yttrium niobium germanide YNbGe (No. 139) by r2SCAN => B_0 105 GPa